Computed values

tantalum boride Ta<sub>3</sub>B<sub>2</sub> (space group P4/mbm, No. 127), O<sub>i</sub>
functional: r²SCAN
binding energy of one added O atom: 1.08 eV
volume that one added O atom takes up: 7.5 Å³

CeNiTeO6 (space group P42nm)
functional: r2SCAN+U
shear modulus: 57 GPa
Young's modulus: 153 GPa

Ba-Ca-Ga-Al compound BaCa<sub>2</sub>Ga<sub>2</sub>Al<sub>3</sub> (space group P6<sub>3</sub>/mmc, No. 194)
functional: r2SCAN+rVV10
elongation of the equilibrium shape: 1
flatness of the equilibrium shape: 1.043
share of the equilibrium shape on its main form of face: 26 %
mean surface energy of the equilibrium shape: 0.93 J/m²
formation energy of a 5 nm particle: -0.304 eV per atom
sphericity of the equilibrium shape: 0.96

B2 CoFe, (110) slab
functional: RPBE
adsorption energy of O by RPBE: -0.427 eV

Ag<sub>2</sub>HgS<sub>3</sub>SeSi (space group Cm, No. 8), (110) slab
functional: r2SCAN+rVV10
surface energy: 0.44 J/m2

Zr-Zn-Ga compound Zr<sub>6</sub>ZnGa (space group Fm-3m, No. 225)
functional: r²SCAN
density: 6.92 g/cm³
energy above competing phases: 27 meV/atom
cohesive energy: 5.06 eV/atom
states at Fermi level: 0.91 per eV per atom

lanthanum oxide La<sub>2</sub>O (space group P4/mmm, No. 123), (001) slab
functional: r²SCAN
remark: on the LaO side of (001), next to La
barrier to splitting adsorbed NH3 in r2SCAN: 0.65 eV
energy of NH3's fragments side by side in r2SCAN: -1.96 eV
transition-state energy for splitting NH3 in r2SCAN: -0.033 eV

MgSb2Se4 (space group C2/m)
functional: r2SCAN+rVV10
magnetic moment: 0.00 μB/atom

Cu4HfTe4 (space group I-42m)
functional: r2SCAN+rVV10
calculated band gap: 1.37 eV

Mg-Ti-Ir compound Mg<sub>2</sub>TiIr<sub>3</sub> (space group Cmmm, No. 65), (001) slab
functional: r²SCAN
surface energy: 2.13 J/m2

BCs<sub>3</sub>S<sub>3</sub> (space group P2<sub>1</sub>/c, No. 14)
functional: HSE06
calculated band gap: 3.54 eV

Bi<sub>2</sub>FInO<sub>4</sub> (space group I-4m2, No. 119)
functional: HSE06
calculated band gap: 2.80 eV

Ag8Zn3NiSc4F28 (space group P-1)
functional: HSE06
calculated least direct gap: 4.08 eV

AsIn<sub>31</sub>O<sub>48</sub> (space group R3, No. 146)
functional: r2SCANh
calculated band gap: 1.39 eV

copper vanadium oxide CuV<sub>2</sub>O<sub>6</sub> (space group P-1, No. 2), (101) slab, on: anion
functional: r2SCAN+U
adsorption energy of H on an anion: -0.71 eV

barium magnesium germanide BaMg<sub>4</sub>Ge<sub>3</sub> (space group P4/mmm, No. 123)
functional: r²SCAN
density: 4.01 g/cm³
energy above competing phases: -7 meV/atom
cohesive energy: 3.05 eV/atom
states at Fermi level: 0.07 per eV per atom